First-principles data

CCSD(T)//PBE0-D3(BJ) run on gas-phase reaction cyclo[C(CH2CH3)(SiI3)CHCHCHCH] → EtCp + SiI3 (remark: not checked against measurements) finished: heat of reaction, ΔH, at 298 K = 280.5 kJ/mol
r²SCAN+rVV10 run on a-Si3N4 with 4.3 NH2/nm² and 4.3 NH/nm², reaction Ru(tmm)(CO)3 → Ru(tmm)(CO)2* + CO (Ru(tmm)(CO)3 = tricarbonyl(trimethylenemethane)ruthenium) at a full inhibitor layer of butylamine (bound by BuNH2 → C4H11N*; 1.7 per nm²), supercell area of 1.16 nm² (remark: an unconfirmed saddle; one patch of a glass that a learned potential made; the reference layer relaxed to a lower form; the slab has a lower form) finished: length of the reacting Ru–N bond in the transition-state structure = 2.76 angstrom, length of the reacting Ru–C bond in the transition-state structure = 2.57 angstrom
r²SCAN run on a-InGaZnO (In:Ga:Zn = 3:1:2), In atom (neighbours O at 2.13, 2.13, 2.20 and 2.33 Å; nearest metal Zn at 3.07 Å; 2.05 Å from the defect) with the most spin in its sphere at an O vacancy (charge +1; the missing O was bonded to 3 In; nearest metals In at 2.1 Å, In at 2.3 Å, In at 3.0 Å, Zn at 3.4 Å and Zn at 3.4 Å) (remark: a learned potential made the glass; it may ionize in a larger cell; this form is never the stable one in HSE06) finished: s-orbital spin population in the atom's PAW sphere = 0.137 electrons, p spin population ρp inside the atom's PAW sphere = 0.077 electrons, d-orbital spin population in the atom's PAW sphere = -0.001 electrons
PBE0-D3(BJ)//ωB97X-D3(BJ) run on gas-phase dissociative electron attachment e⁻ + InMe2(CH2tBu) → InMe2 + CH2tBu⁻ (remark: not checked against measurements) finished: 0 K thermochemical threshold energy = 2.52 eV
r²SCAN+rVV10 run on isolated gold adatom on Ru(0001) at full hydrogen coverage of the fcc hollows (remark: this method missed its lab check on barriers) finished: minimum activation energy for surface diffusion by hopping = 0.291 eV
ωB97M-V//ωB97X-D3(BJ) run on gas-phase fragmentation of the RhCl4⁻ anion to RhCl3⁻ and atomic chlorine (remark: not checked against measurements; a ground state's spin is unsure) finished: dissociation energy at 0 K = 2.43 eV
r²SCAN+rVV10 run on a free-standing (001) film of 6 cation layers cut from tetragonal (P42/nmc) HfO2, indexed on a 3.6 × 3.6 × 5.2 Å cell, with 2 × (O replaced by NH) on each face per 25 Å² cell (remark: not checked against measurements; it may have no barrier to the lower form; only metastable) finished: average bond length of surface NH bridging 2 metal atoms = 2.10 angstrom, average net charge from Bader analysis of surface NH attached to 2 metal centers = -1.18 e, mean bond length of surface oxygen with 4 cation neighbours = 2.21 angstrom, mean net Bader charge of surface O coordinated to 4 metal atoms = -1.33 e
r²SCAN with semicore states run on amorphous InGaZnO4 of low density (4.75 g/cm³), Ga atom (bonded to 4 O at 1.81 to 1.92 Å), defect-free, quenched sample 8 (remark: such values missed their lab check; a learned potential made the glass) finished: C_Q(⁷¹Ga) = -18.3 MHz
transition-state theory on rev-vdW-DF2//r²SCAN+rVV10 run on amorphous Al2O3 with 7.2 OH per nm², reaction O-H* + MoO2Cl2 → O-MoO2Cl* + HCl at a full inhibitor layer of acetic acid (bound by AcOH + OH* → C2H3O2* + H2O; 5.4 per nm²), less one molecule per cell,, 1.11 nm² cell, gas at 10 Pa (remark: not checked against measurements; one patch of a glass that a learned potential made; the reference layer relaxed to a lower form; the slab has a lower form; with estimated vibrations) finished: Arrhenius Ea of the reaction from the adsorbed state at 400 °C = 1.37 eV, decadic logarithm of the rate coefficient in s⁻¹ for reaction out of the adsorbed state at 400 °C = 3.0, log10(k_−1/s⁻¹) for the reverse step at 400 °C = 8.9, Arrhenius activation energy for product desorption into the gas phase at 400 °C = 0.37 eV, log10 of the first-order rate constant for desorption of the gaseous product in s⁻¹ at 400 °C = 12.8, base-10 logarithm of the reactive sticking coefficient, 400 °C = -8.2
rev-vdW-DF2 run on an adlayer of CHC on Si-terminated tetragonal MoSi2(112), 1.24 nm² cell (remark: the surface itself rearranges) finished: φ (coverage 5.6 nm⁻²) = 4.47 eV, average Bader charge per adsorbate at a coverage of 5.6 nm⁻² = -2.27 e, φ (coverage 7.3 nm⁻²) = 4.19 eV, average Bader charge per adsorbate at a coverage of 7.3 nm⁻² = -2.36 e, φ (coverage 8.1 nm⁻²) = 4.12 eV, average Bader charge per adsorbate at a coverage of 8.1 nm⁻² = -2.42 e
scalar-relativistic r²SCAN run on bromine–barium neutral-atom pair in isolation, ΔE = E_pair − ΣE_atom, lowest electronic state identified (remark: not checked against measurements) finished: interaction potential at an internuclear distance of 2.2 Å = -1.335 eV, interaction potential at an internuclear distance of 2.4 Å = -3.411 eV
r²SCAN ΔSCF run on sinoite (disilicon dinitride oxide), defect pair of substitutional fluorine on the oxygen site and substitutional phosphorus on the silicon site, charge 0, atom: F with 1 Si at 1.59 Å, part of the defect (remark: such values missed their lab check, which had only other elements) finished: F 1s binding energy minus that of fluorine substituting for oxygen in charge state +1 = -3.10 eV, F 1s BE shift due to initial-state effects, relative to the F-on-O defect at q = +1 = -3.43 eV, final-state component of the F 1s CLS (vs. F_O with q = +1) = 0.33 eV
scalar-relativistic r²SCAN run on an isolated pair of neutral Se and Re atoms, lowest electronic state found, head-on collision, by centre-of-mass energy (remark: not checked against measurements; lacks spin-orbit coupling, which matters here) finished: distance of closest approach r0 at E = 1 eV = 1.788 angstrom, distance of closest approach r0 at E = 3 eV = 1.725 angstrom, distance of closest approach r0 at E = 10 eV = 1.587 angstrom, distance of closest approach r0 at E = 30 eV = 1.401 angstrom, distance of closest approach r0 at E = 100 eV = 1.150 angstrom, distance of closest approach r0 at E = 300 eV = 0.912 angstrom
PBEsol + non-self-consistent spin-orbit coupling on rescaled r²SCAN geometries run on cubic elemental silver (Ag) (No. 225), substrate-free layer, 0.44 nm thick, parallel to the (110) plane, 3 atomic layers thick, [1-10] transport direction, T = 300 K (remark: not checked against measurements) finished: ballistic conductance per unit width G/W = 5.65 G₀/nm, ballistic conductance per unit cross-sectional area = 1.02 ×10¹⁵ S/m², ballistic conductance per unit area normalised by its bulk value = 1.10, bulk-normalized conductivity (CRTA, same τ as bulk) = 1.06
HSE run on H_i at the SiO2/GaN interface for both polarities of GaN, a-SiO2 on N-face GaN(000-1), interface 2, 0.1 Å into the SiO2, q = +1: bonded to 1 N, q = -1: bonded to 1 Si (remark: one site in one model) finished: net spin moment of the cell at charge +1 = 0.00 μ_B, nearest-neighbour distance of the H atom (H–N), q = +1 = 1.014 angstrom, IAO partial charge on H (charge state +1) = 0.30 e
PBE0-D3(BJ) run on gaseous InCl2(NHtBu) finished: dipole moment μ = 3.68 D, energy of the highest-lying occupied molecular orbital = -7.26 eV, theoretical H-L gap = 5.30 eV, zero-point energy (ZPE) = 367.1 kJ/mol, S°(298 K) = 460 J/(mol K), strongest infrared absorption peak, harmonic wavenumber = 1248 cm^-1
r²SCAN+rVV10 run on freestanding (111)-oriented Hf0.5Zr0.5O2 thin film 5 cation layers thick, cut from the ferroelectric orthorhombic Pca2_1 phase, polar axis c, Hf and Zr in alternate planes, at -3% biaxial strain, bare, faces named by its polarization as cut (remark: not checked against measurements; the film left that phase as it relaxed, and what it became depends on the search) finished: average bond length d_avg of O coordinated to 3 metal atoms at the surface with negative polarization charge = 2.19 angstrom, mean net atomic charge from Bader analysis for oxygen bonded to 3 cations on the face at the negative end of the polarisation = -1.34 e, average bond length d_avg of O coordinated to 4 metal atoms at the surface with negative polarization charge = 2.21 angstrom, mean net atomic charge from Bader analysis for oxygen bonded to 4 cations on the face at the negative end of the polarisation = -1.34 e
r²SCAN+rVV10 run on Si0.5Ge0.5(100)(2×1) at 1 ML H coverage (one H on each dimer atom), GeH4 adsorbed, supercell area of 1.22 nm² (remark: one random arrangement of the alloy) finished: d_min(Ge_molecule–H_surface) = 3.10 angstrom
B3LYP-D4/C-PCM run on third transition state in the aqueous cleavage of the Si-Si bond of SiH2F-SiH3 (a cluster model of silicon) by HF2⁻, 3 further explicit waters, etchant at 1 mol/L, associative path; at this point: Si-F forms and H transfer finished: distance between the central Si and the leaving Si = 4.006 angstrom, imaginary frequency magnitude = 102 cm^-1, length of the partially formed Si-F bond = 2.445 angstrom, entering group–reaction centre–leaving group angle = 95 degrees
HSE run on SiO2 on Si(001) (model 2), Si dangling bond (backed by three Si, a centre of the Pb family) near the interface, 1.3 Å into the Si from interface 2, Fermi level at the VBM of Si, against H2 molecules (remark: one site in one model; not checked against measurements) finished: defect formation energy at charge +1, measured from the H-passivated configuration of the site = 1.32 eV, defect formation energy at charge 0, measured from the H-passivated configuration of the site = 1.13 eV, defect formation energy at charge -1, measured from the H-passivated configuration of the site = 1.86 eV
PBEsol on HSE06 geometries run on zinc-blende gallium(III) phosphide (No. 216), phosphorus self-interstitial, charge 0, spin 1/2, about Cs symmetry, nucleus: P with 4 Ga at 2.32 to 2.36 Å, 3.79 Å from the atom with the most spin, mean of 2 alike finished: Voronoi spin population of the atom = 0.017 electrons
r²SCAN+rVV10 run on (21-30)-oriented 180° domain wall in Ga0.815Sc0.185N with the wurtzite structure, kinked IDB*, kink spacing 2½ cells, migrating by kink motion, single random configuration of 216 sites finished: unit-cell parameter a in the single-domain state = 3.239 angstrom, cell length c (monodomain) = 5.208 angstrom
r²SCAN run on amorphous In-Ga-Zn oxide (In:Ga:Zn = 2:1:2), O atom (bonded to 3 In; 2.91 Å from the defect) at an O vacancy holding two H (charge +2; as one H on metal and a hydroxyl; the missing O was bonded to 3 In and 1 Ga; nearest metals Ga at 1.8 Å, In at 2.3 Å, In at 2.5 Å, In at 2.5 Å and Ga at 3.6 Å) (remark: not checked against measurements; a learned potential made the glass; without the cell's charged background, about 0.2 eV higher per unit of positive charge; with the core hole its sign may differ) finished: O 1s XPS binding energy shift (initial-state approximation) referenced to the mean of all O sites in the defect-free film = 0.10 eV, change in the atom's initial-state O 1s binding energy on introducing the defect = 0.25 eV
r²SCAN with HSE06 band edges run on C (Fd-3m), interstitial Au (remark: a lower state may be missing; not converged with the cell's size; the guest may have taken a host atom's site) finished: zero-phonon line for hole capture in charge state -1 = 3.35 eV, reorganization energy for hole capture by the q = -1 defect = 0.16 eV, mean phonon energy ħω for hole capture at q = -1 = 103 meV, lower limit of the Huang-Rhys parameter for hole capture at q = -1 = 1.6, classical activation barrier to radiationless hole capture at a centre of charge -1 = 15.53 eV, emission FWHM at 300 K for hole capture in charge state -1 = 0.31 eV